Q: What does r2SCAN give for Ga (space group Fm-3m)?
A: The computed band gap is 0.0 eV.
In the lab, Ga (Cmce) shows a band gap of 0 eV (a metal, no gap).

Task: estimate the PBE result for monoclinic S3 Se2 Te3 Zn8 (space group Pm, monoclinic).
Answer: mean distance from Te to its 4 nearest neighbours 2.616 Å and mean distance from S to its 4 nearest neighbours 2.410 Å

Q: What does PBEsol give for monoclinic Cd1 Mo1 O8 W1 Zn1 (space group P2, monoclinic) (remark: doubtful)?
A: The hole mass (harmonic mean over directions) is 1.079 m_e.

Q: What does PET-OMAD-S (machine-learned potential) give for a neutral Tl-on-Sb antisite in TlSbPBr (space group R3m) (28-atom cell, from the pure elements)?
A: The formation energy is 0.4 eV.

Task: estimate the PBE+D3 result for a neutral H interstitial defect (Hᵢ) in hcp Mg (space group P6₃/mmc, hexagonal) (simulation box of 36 atoms).
Answer: density of states within about 0.4 eV of the Fermi level 0.317 states/eV per atom

Q: What does WC give for monoclinic Co1 Ni1 Si4 (0 0 1) (space group C2/m, monoclinic) (film 6.4 angstroms in thickness) (remark: doubtful: it includes the strain energy of another functional's geometry)?
A: The surface energy is 2.1 J/m2.

Q: What does PET-OMat-S (machine-learned potential) give for tetragonal Al4 Cu1 Ru1 (space group P4/nmm, tetragonal)?
A: The volume is 17 Å³/atom.

Q: What does r2SCAN give for rhombohedral Bi₂Se₃ (space group R3̄m, rhombohedral)?
A: The computed band gap is 0.4 eV.
Experimentally, it has a band gap of 0.27 eV (tetradymite, 298 K).

Q: What does LDA give for monoclinic Ga1 In3 Se2 Te2 (space group C2, monoclinic) (remark: doubtful: it includes the strain energy of another functional's geometry)?
A: The formation energy is -0.3 eV/atom.

Q: What does LDA give for the (11-20) surface of In4AlP5 (space group R3m) (8.2 Å film)?
A: The ionization potential is 5.5 eV.

Q: What does LDA give for rhombohedral N2 Ti1 Zr1 (space group R3̄m, rhombohedral)?
A: The lattice constant a is 3.082 Å and the lattice constant c is 30.27 Å.

Task: estimate the optB88-vdW result for neutral Mg on the Zn site (MgZn) in trigonal Mg1 O2 Zn1 (space group P3m1, trigonal) (36-atom supercell, elemental reference states) (remark: doubtful: it includes the strain energy of another functional's geometry).
Answer: formation energy -2.7 eV

Task: estimate the PET-MAD-S 1.6 (machine-learned potential) result for InN (space group F-43m).
Answer: bulk modulus 139 GPa
In the lab, InN (wurtzite, P63mc) shows a bulk modulus of 126 GPa.

Q: What does SevenNet-l3i5 (machine-learned potential) give for a Zr-for-Ti substitution (ZrTi) in orthorhombic N2 Sc1 Ti1 (space group Pmmn, orthorhombic) (substitution level 1/8)?
A: The substitution energy is 0.2 eV.

Task: estimate the PET-MAD-S 1.6+D3(BJ) (machine-learned potential) result for monoclinic I4 Zr1 (space group P2/c, monoclinic).
Answer: volume 40 Å³/atom

Task: estimate the rVV10 result for a 2D sheet of monoclinic Te4 Ti1 V1 (space group P2/m, monoclinic) (2 monolayers).
Answer: work function 5.1 eV

Q: What does HSE06@PBE give for orthorhombic Ga1 In2 P3 (0 1 0) (space group Imm2, orthorhombic) (film 18.2 angstroms in thickness)?
A: The electron affinity is 3.8 eV.

Task: estimate the HSE06 result for a 2D sheet of Br2 Mg1.
Answer: electron affinity 2.1 eV

Task: estimate the PBE+D3(BJ) result for the neutral In vacancy (VIn) (site 1 of 3) in trigonal Al1 As3 In3 P1 (space group P3m1, trigonal) (simulation box of 32 atoms).
Answer: largest spin moment on one atom 0.603 μB

Q: What does PBE+D3(BJ) give for the (100) surface of orthorhombic Cu2GeSe3 (space group Imm2) (6.1 Å film)?
A: The density of states within about 0.2 eV of the Fermi level is 0.394 states/eV per atom.

Q: What does PBE+D3(BJ) give for HfTe2 (space group P-3m1)?
A: The computed band gap is 0.0 eV.

Q: What does optB88-vdW give for a 2D sheet of romarchite (SnO) (2 monolayers)?
A: The electron affinity is 3.1 eV.
In experiments on SnO (P4/nmm), the electron affinity is 3.8 eV (printed film about 4 nm thick, UPS).

Q: What does r2SCAN give for WC-type VC (112̄0) (film 9.8 angstroms in thickness)?
A: The density of states within about 0.2 eV of the Fermi level is 0.555 states/eV per atom, the spin polarisation near the Fermi level is -11.36 % and the largest spin moment on one atom is 0.851 μB.

Task: estimate the PBE result for Te1 Zn1 (1 1 0) (film 13.0 angstroms in thickness) (remark: doubtful: it includes the strain energy of another functional's geometry).
Answer: surface energy 0.3 J/m2
As measured, it has a surface energy of 0.56 J/m² ((110) face, fracture energy, fracture experiments).